Computed values

Ta4Re4C(103) (P4/mmm) by r2SCAN meta-GGA -> surface energy 3.4 J/m2